Simulation summary

| Compound | Symmetry | System | Functional | Remark | Substitution energy [eV] |
|---|---|---|---|---|---|
| Li₂CoGeS₄ | Pc, No. 7 | As-for-S substitution (site 1 of 4), sublattice concentration 1/16 | HSE06 hybrid DFT | - | 2.5 |
| Ca2MnNi4Ge3 | C222 | Sr substituting for Ca, 1 in 6 | DFT (PBEsol) | not the ground state | 0.4 |
| Y₂ScInN₄ | Pmm2, No. 25 | C-for-N substitution (next to 3 In, 2 Sc and 1 Y), sublattice concentration 1/16 | PET-MAD-S 1.6 (machine-learned potential) | - | 3.1 |
| M-type lutetium tantalate | - | Re-for-Lu substitution, sublattice concentration 1/4 | MACE-MPA-0+D3(BJ) (machine-learned potential) | - | 9.9 |
| Y₂GaSnGe | P2₁/m, No. 11 | Li-for-Ga substitution, sublattice concentration 1/6 | DFT (PBEsol) | - | 0.9 |
| Ca₂Ru₂O₇ | I4₁/amd, No. 141 | Se-for-Ru substitution, sublattice concentration 1/8 | rev-vdW-DF2 | - | 2.1 |
| WGe₂ (tungsten digermanide) | I4/mmm, No. 139 | Si-for-Ge substitution, sublattice concentration 1/18 | r2SCAN meta-GGA | - | -0.5 |
| Mo3ReS4Se4 | Imm2 | Sc substituting for Mo (next to 4 S and 2 Se), 1 in 6 | rVV10 | - | -2.3 |